| compound | symmetry | case | method | remark | result | measured |
|---|---|---|---|---|---|---|
| CaCuNiP₂ | I4̄m2, tetragonal | - | optB88-vdW | - | density of electronic states g(E) within roughly 0.2 eV on either side of the Fermi level 0.274 states/eV per atom | - |
| ZnCd₅Te₆ | P31m, trigonal | - | LAK | doubtful: it includes the strain energy of another functional's geometry | ΔHf -0.60 eV per atom | - |
| Ag₂AuIn | F4̄3m, cubic | - | DFT (PBEsol) | - | atomic volume 17.9 Å³ per atom | - |
| RbK₄AuAs₂ | R3̄m, rhombohedral | cell parameters taken from RbK₄AuSb₂ | DFT (r2SCAN) | - | average distance from each atom to its closest neighbor 3.201 Å; avg. 1NN shell distance (As site) 2.526 Å | - |
| rock-salt strontium selenide | Fm3̄m, cubic | -1.2% biaxial strain parallel to (001) | PBEsol+D3 | - | calculated lowest direct bandgap 2.660 eV | unstrained SrSe (NaCl type, Fm-3m): smallest direct gap = 4.47 eV (single crystal, 2 K, direct gap at X point) |
| ordered In₀.₅Ga₀.₂₅Al₀.₂₅P₀.₇₅Sb₀.₂₅ | Cm, monoclinic | -1% biaxial strain parallel to (001) | DFT (r2SCAN) | - | lowest ω_opt(Γ) (< 0 if imaginary) 60.85 cm⁻¹ | - |
| GaB₃As₃Bi | P3m1, trigonal | - | hybrid DFT (HSE06) | - | ΔHf 0.22 eV per atom | - |
| wurtzite CdSe | P63mc | - | HSEsol | without LO-TO splitting | top zone-centre optical mode 191 cm⁻¹ | - |
| Te₂Se | P6₃mc, hexagonal | pressurized to 6 GPa | BEEF-vdW | - | atomic volume 27.6 Å³ per atom | - |
| LaMnPb | P4/nmm, tetragonal | - | PBEsol+DMFT | not the ground state | maximum PM-phase persistent d-shell moment 3.658 μB; largest equal-time local magnetic moment of any d shell 3.772 μB | - |
| ordered Ba₀.₄Sr₀.₄Ca₀.₂O | Cm, monoclinic | - | SevenNet-l3i5 (machine-learned potential) | - | ΔHf -2.62 eV per atom | - |
| AgBiOSe | P4/nmm, tetragonal | - | SevenNet-l3i5+D3(BJ) (machine-learned potential) | - | elastic tensor component C44 19.48 GPa; isotropic Poisson ratio (VRH) 0.356; longitudinal wave velocity of the polycrystalline aggregate 3.564 km/s; polycrystalline transverse sound velocity 1.685 km/s; Debye temperature (elastic) 212.8 K | - |
| α-TiPd | - | +1.2% biaxial strain parallel to (100) | DFT (PBEsol) | - | lowest ω_opt(Γ) (< 0 if imaginary) 76.81 cm⁻¹ | - |
| ordered GaSbTe₀.₅S₁.₅Se | P1, triclinic | - | WC | doubtful | electron band mass 0.33 mₑ | - |
| Cs₂SeCl₄Br₂ | I4/mmm, tetragonal | +1.5% biaxial strain parallel to (001) | DFT (r2SCAN) | - | cell length a 7.683 Å; c 10.14 Å; D_calc 3.586 g/cm^3; average distance from each atom to its closest neighbor 2.753 Å; min. Cl–1NN distance 2.430 Å; maximum first-shell bond length around chlorine 2.430 Å | - |
| NaGaS₂ | P3̄m1, trigonal | - | PBEsol on HSE06 bands with spin–orbit coupling | - | μn (directional avg., T = 300 K) 34.69 cm2/V·s; electron mobility in the ab plane at room temperature 47.99 cm2/V·s; μe,∥c (300 K) 8.081 cm2/V·s; isotropically averaged hole mobility (T = 300 K) 17.87 cm2/V·s; hole drift mobility μp (⊥ c, T = 300 K) 25.93 cm2/V·s; c-axis hole mobility at room temperature 1.744 cm2/V·s | - |
| Ti₂VMoC₄ | P2/m, monoclinic | - | DFT (PBEsol) | - | B0 308 GPa | - |
| MnCoNi₂Te₈ | C2/m, monoclinic | - | DFT (r2SCAN) | not the ground state | magnetization M 0.26 μ_B/atom | - |
| lanthanum oxyfluoride | P4/nmm, tetragonal | cell parameters taken from PrOF | HISS | - | calculated lowest direct bandgap 4.495 eV | - |
| Ga₃N₂As | P3m1, trigonal | +2% biaxial strain parallel to (101̄0) | AM05 | - | density of electronic states g(E) within roughly 0.4 eV on either side of the Fermi level 0.111 states/eV per atom | - |
| YRhCoP₂ | I4̄m2, tetragonal | - | hybrid DFT (HSE06) | not the ground state | atomic volume 14.9 Å³ per atom | - |
| silver aluminum telluride | P4₂/m, tetragonal | - | DFT (PBEsol) | - | electron band mass 1.01 mₑ | - |
| As4O2Se3S | P1 | - | rVV10 | - | electron band mass 0.23 mₑ | - |
| Cs₂LiAlF₆ | P3̄m1, trigonal | - | hybrid DFT (HSE06) | - | calculated lowest direct bandgap 9.395 eV | - |